Formula; Space group; Case; Theory; Remark; Result
CoPS3; C2/m; -; DFT (LDA); -; electronic density of states near the Fermi level (within about 0.2 eV) 0.410 states/eV per atom
rock-salt ThN; Fm-3m; -; LDA (VWN); -; "electronic density of states near the Fermi level (within about 0.2 eV) 0.490 states/eV per atom; avg. Fermi velocity vF 7.074 10⁵ m/s"
ScHf2V; Pmm2; -; DFT-PBEsol; -; "electronic density of states near the Fermi level (within about 0.2 eV) 1.125 states/eV per atom; avg. Fermi velocity vF 2.227 10⁵ m/s; spin polarization near EF 22.48 %; maximum spin magnetic moment on a single atom 1.099 μ_B"
cubic Laves phase SrIr2; -; -3.6% uniaxial strain parallel to [111]; optB88-vdW; doubtful: the average over energy may be far from the value at the Fermi level itself, and can even change the other way; electronic density of states near the Fermi level (within about 0.2 eV) 1.018 states/eV per atom
CuGe2SnTe5; P3m1; -; DFT-PBE; -; electronic density of states near the Fermi level (within about 0.2 eV) 0.606 states/eV per atom
HfTa3C2O2; P3m1; on the lattice of HfTa3C2N2; r2SCAN+rVV10; -; electronic density of states near the Fermi level (within about 0.2 eV) 0.698 states/eV per atom
L12 Ni3Pt; -; -; DFT-PBEsol; -; "electronic density of states near the Fermi level (within about 0.2 eV) 1.649 states/eV per atom; avg. Fermi velocity vF 2.557 10⁵ m/s; spin polarization near EF -61.10 %; maximum spin magnetic moment on a single atom 0.640 μ_B; ħω_p (directional average) 6.577 eV; bulk resistivity × MFP, directional mean 4.455 10⁻¹⁶ Ω m²"
TiSb; P63/mmc; -; DFT-PBEsol; -; electronic density of states near the Fermi level (within about 0.2 eV) 0.675 states/eV per atom
ordered Sn0.5Ge0.25Si0.25; R3m; -; DFT (r2SCAN); -; electronic density of states near the Fermi level (within about 0.2 eV) 0.150 states/eV per atom
GdLaPd4; F-43m; -; DFT (r2SCAN); doubtful; "electronic density of states near the Fermi level (within about 0.2 eV) 0.333 states/eV per atom; spin polarization near EF 9.43 %"
MoReS4; -; 2D form, +1.5% equibiaxial in-plane strain; DFT-PBEsol; -; "electronic density of states near the Fermi level (within about 0.2 eV) 0.543 states/eV per atom; E_strain 4.601 meV per atom; average in-plane stress (tensile positive) 1.493 N/m"
Cu2SeBr2; Pmmm; -; r2SCAN+D3(BJ); -; electronic density of states near the Fermi level (within about 0.2 eV) 0.778 states/eV per atom
CoNiSi4; P4/mmm; -1% uniaxial strain parallel to [001]; DFT-PBE; -; "electronic density of states near the Fermi level (within about 0.2 eV) 0.191 states/eV per atom; E_strain 0.459 meV per atom; tension-positive uniaxial stress -1.126 GPa"
ordered W0.25Mo0.75N; P-3m1; -; DFT-PBE; -; electronic density of states near the Fermi level (within about 0.2 eV) 0.430 states/eV per atom
Pt2MnGa; Fm-3m; -; DFT (r2SCAN); -; "electronic density of states near the Fermi level (within about 0.2 eV) 0.434 states/eV per atom; avg. Fermi velocity vF 7.672 10⁵ m/s; spin polarization near EF -15.65 %; maximum spin magnetic moment on a single atom 3.893 μ_B"
Nb2WMo2; R-3m; (0001)-plane biaxial strain: -2%; DFT (r2SCAN); -; "electronic density of states near the Fermi level (within about 0.2 eV) 0.497 states/eV per atom; ⟨σ∥⟩ (tension positive) -5.907 GPa"